Calculations on a phosphorus–tin defect pair (PIn–SnIn) in ZB InP (charge +1, atom: Sn with 4 P at 2.49 to 2.54 Å, part of the defect) with r²SCAN yield a ground-state q_Bader(Sn) of 0.99 e. With r²SCAN, we obtain for an added Sn atom in TaN (P-62m) (having taken the site of one N, which it pushed off) a net Bader charge of tin of -0.63 e, a Sn magnetic moment of 0 μ_B, a relaxation volume of 27.3 Å^3, a closest Sn-Ta contact of 2.42 Å and a closest Sn-N contact of 2.82 Å. With r²SCAN, we obtain for Sn_i in a-C:H with 36 at.% H (charge +2, mean over cells' lowest sites) (remark: the glass is a bond-switching model; charge or spin leaves the guest in some cells) a Sn Bader charge of 1.17 e and a spin moment of the whole cell (N↑ − N↓) of 0.0 μ_B. Calculations on a fluorine–indium defect pair (FO–InSn) in alpha-SnO (charge 0) with r²SCAN yield a mean Bader charge on 4 Sn atoms at 3.8 Å from the defect centre of 1.31 e, a mean Bader charge on 2 Sn atoms at 4.6 Å from the defect centre of 1.30 e, a QTAIM charge of a single Sn atom 4.7 Å away from the defect centre of 1.32 e and a QTAIM charge of a single O atom 4.8 Å away from the defect centre of -1.32 e. Calculations on interstitial Sn in amorphous Ru72B28 (relaxed from the largest voids, mean over sites) with r²SCAN (remark: a learned potential made the glass) yield a Bader charge of Sn at the transition state of the easiest hop of 0.69 e, an atomic volume of Sn from Bader analysis, saddle point of the easiest hop of 15.2 Å^3, a Sn magnetic moment at the saddle point of the easiest hop of 0 μ_B and a nearest-neighbor distance of Sn at the saddle point of the lowest-barrier hop of 2.50 Å. Calculations on (0001) cleavage through a layer of substitutional Sn on Ru sites in Ru (P63/mmc, no. 194) (3.95 Sn per nm² or 1 per 4 primitive cells of the plane, neutral cell, cut between atomic planes 2.13 Å apart, with Sn in the crystal before cleaving) with r²SCAN (remark: r2SCAN probably overstates the clean faces' magnetism) yield a net Bader charge of tin of 0.75 e, a closest Sn-Ru contact of 2.704 Å and an expansion perpendicular to the sheet of 0.11 Å. Calculations on tin diffusion by exchange with a vacancy in TaC (Fm-3m, no. 225) (on C's site, paired with a vacancy of C) with r²SCAN yield a net atomic charge of Sn from Bader analysis, lowest-energy state of -0.66 e, a magnetic moment of Sn in the lowest-energy state of 0 μ_B, a ΔV_rel (ground state) of 16.4 Å^3, a closest Sn-Ta contact in the lowest-energy structure of 2.52 Å and a closest Sn-C contact in the lowest-energy structure of 3.05 Å. With r²SCAN, we obtain for Sn on Al's site in AuAl2 (Fm-3m) a net Bader charge of tin of 0.41 e, a Sn magnetic moment of 0 μ_B, a relaxation volume of 8.2 Å^3, a closest Sn-Au contact of 2.70 Å and a closest Sn-Al contact of 3.06 Å. Calculations on a tin–fluorine defect pair (Sn_Ge–F_i) in diamond-cubic Ge (at the measured lattice, charge +1, atom: Sn with 1 F at 2.08 Å and 3 Ge at 2.55 to 2.57 Å, part of the defect) with r²SCAN yield a ground-state q_Bader(Sn) of 0.67 e. With r²SCAN, we obtain for interstitial Sn in amorphous Si4O5N2 (charge 0, mean over cells) (remark: a learned potential made the glass) a Bader net charge qB of Sn at the initial site of the migration path of 0.93 e, a total magnetisation at the starting point of the migration path of 0.0 μ_B, a d_min(Sn–X), X = any atom, migration initial state of 2.10 Å and an initial-state strain energy of the glass matrix for migration of 3.69 eV. With r²SCAN, we obtain for interstitial Sn in amorphous Zr2Al2O7 (charge +2, mean over cells' lowest sites) (remark: a learned potential made the glass) a Sn Bader charge of 1.46 e and a spin moment of the whole cell (N↑ − N↓) of 0.0 μ_B. Calculations on Sn substituting for Zr in amorphous Ni50Zr50 (mean over sites) with r²SCAN (remark: a learned potential made the glass) yield a Sn Bader charge of -0.46 e, a volume assigned to tin by Bader partitioning of the charge density of 22.3 Å^3, a μ(Sn) of 0 μ_B and a dNN of Sn of 2.58 Å.